Computed values

GGA-PBEsol gives Li3YP2 (space group No. 164) an elastic stiffness c44 of 57.65 GPa, a Voigt-Reuss-Hill Poisson ratio ν_VRH of 0.166, a polycrystalline P-wave velocity of 6.797 km/s, a shear sound speed (polycrystalline) of 4.302 km/s and a Debye temperature from elastic constants of 563.9 K.